In3Ga2Al3P8 (space group Pm), point defect V_P^× (site 4 of 8), supercell size: 32 atoms
functional: TASK
remark: doubtful: the moment doesn't fit the electron count, so bands are partly filled on this k-mesh
calculated widest gap near the Fermi level: 0.619 eV
calculated gap between filled and empty levels: 0.000 eV